compound & space group & case & theory & remark & result \\
\hline
ordered Hf$_{0.5}$Zr$_{0.5}$O$_{2}$ & #4 & Rh atom occupying a Zr lattice site (RhZr), an ordered alloy, in the growth that favours it most, with chemical potentials relative to the elements of -0.32 eV for Rh and -8.68 eV for Zr & r²SCAN with HSE06 band edges & not checked against measurements & ΔE$_{f}$(q = +2) with the Fermi energy at the VBM -0.49 eV; ΔE$_{f}$(q = +1) with the Fermi energy at the VBM 0.31 eV; ΔE$_{f}$(q = 0) with the Fermi energy at the VBM 1.65 eV; ΔE$_{f}$(q = -1) with the Fermi energy at the VBM 3.73 eV; ΔE$_{f}$(q = -2) with the Fermi energy at the VBM 7.33 eV; ΔE$_{f}$(q = -3) with the Fermi energy at the VBM 11.34 eV \\
ordered Mg$_{0.75}$Cd$_{0.25}$Te & #215 & Rh atom occupying a Cd lattice site (RhCd), an ordered alloy, in the growth that favours it most, with chemical potentials relative to the elements of -0.04 eV for Rh and -0.26 eV for Cd & r²SCAN+rVV10 with HSE06 band edges & an unsure finite-size correction; not checked against measurements & ΔE$_{f}$(q = -3) with the Fermi energy at the VBM 10.32 eV \\
ceria (CeO$_{2}$) & - & Pt atom occupying a Ce lattice site (PtCe), in the growth that favours it most, with chemical potentials relative to the elements of 0 eV for Pt and -8.97 eV for Ce & r²SCAN with HSE06 band edges & an unsure finite-size correction; not checked against measurements & ΔE$_{f}$(q = +6) with the Fermi energy at the VBM -3.61 eV \\
alpha-germanium selenide & #62 & Sn atom occupying a Se lattice site (SnSe), with the pure elements as reservoirs & HSE & not checked against measurements & ΔE$_{f}$(q = +4) with the Fermi energy at the VBM 1.16 eV; ΔE$_{f}$(q = +2) with the Fermi energy at the VBM 1.52 eV \\
ordered Ga$_{0.5}$Al$_{0.5}$Sb & #115 & H interstitial defect ($\mathrm{H_{i}}$), an ordered alloy, in the growth that favours it most, with chemical potentials relative to the elements of -0.71 eV for H & r²SCAN+rVV10 with HSE06 band edges & a lower state may be missing; not checked against measurements & ΔE$_{f}$(q = +1) with the Fermi energy at the VBM 1.47 eV; ΔE$_{f}$(q = 0) with the Fermi energy at the VBM 2.34 eV; ΔE$_{f}$(q = -1) with the Fermi energy at the VBM 2.43 eV; formation energy with the Fermi level at midgap 1.89 eV \\
rhombohedral bismuth telluride & - & Ti atom occupying a Bi lattice site (TiBi), in the growth that favours it most, with chemical potentials relative to the elements of -1.61 eV for Ti and 0 eV for Bi & r²SCAN+rVV10 with HSE06 band edges & not checked against measurements & ΔE$_{f}$(q = +1) with the Fermi energy at the VBM 0.11 eV; ΔE$_{f}$(q = 0) with the Fermi energy at the VBM 0.63 eV; ΔE$_{f}$(q = -1) with the Fermi energy at the VBM 1.58 eV; formation energy with the Fermi level at midgap 0.53 eV \\
PZT 50/50 & #160 & Ni atom occupying a Ti lattice site (NiTi), in the growth that favours it most, with chemical potentials relative to the elements of -1.31 eV for Ni and -8.05 eV for Ti & r²SCAN with HSE06 band edges & not checked against measurements & ΔE$_{f}$(q = -4) with the Fermi energy at the VBM 11.01 eV; formation energy with the Fermi level at midgap -0.10 eV \\
rhombohedral LaAlO3 & R-3c & F on O's site, in the growth that favours it most, with chemical potentials relative to the elements of -5.47 eV for F and -5.45 eV for O & r²SCAN with HSE06 band edges & not checked against measurements & ΔE$_{f}$(q = +1) with the Fermi energy at the VBM -3.49 eV; formation energy with the Fermi level at midgap -0.83 eV \\